Simulation summary

LiCaI3 [R-3] by hybrid DFT (HSE06) -> computed band gap 4.86 eV
Ti2Al [P63/mmc] by DFT (r2SCAN) -> density 4.13 g/cm³, decomposition energy (negative if stable) 5 meV per atom, cohesive energy 4.66 eV per atom, N(EF) 1.00 per eV per atom
GdZrF7(001) [P21] by r2SCAN+rVV10 -> IP 10.37 eV
Zr5Ir3 [P63/mcm] by DFT (r2SCAN) -> magnetic moment 0.00 μB per atom
Cd2MnTe3(10-12) [P3m1] by DFT (r2SCAN) -> surface energy 0.36 J/m^2
Ba5Mn5O14 [Ama2] by hybrid DFT (HSE06) -> computed Eg (direct) 2.96 eV
In2SnS(111) [I-42d] by DFT (r2SCAN) -> surface energy 0.48 J/m^2
CaCTeO5 [Pbca] by hybrid DFT (HSE06) -> computed Eg (direct) 5.48 eV
NaAgCdS2 [P2/m] by r2SCAN+rVV10 -> magnetic moment 0.00 μB per atom
Fe2Co5(112) [C2/m] by DFT (r2SCAN) -> surface energy 2.56 J/m^2
CaAu2Cd5 [Immm] by DFT (PBEsol) -> volume 21.5 A^3/atom
La8CdSn5 [I-4] by r2SCAN+rVV10 -> density 6.45 g/cm³, decomposition energy (negative if stable) 42 meV per atom, cohesive energy 4.52 eV per atom, N(EF) 0.66 per eV per atom
MnP-type RhSb by DFT (r2SCAN) -> formation enthalpy -0.52 eV per atom
CuAu-ordered CuInS2 by DFT (r2SCAN) -> energy change ΔE on losing sulfur as a solid 1.14 eV per S atom, first-stage gravimetric sulfur release capacity 13.2 %
SrPdIn3(110) [I4mm] by DFT (r2SCAN) -> surface energy 0.78 J/m^2
FeZrSbO6 [P42nm] by r2SCAN+U -> computed band gap 2.36 eV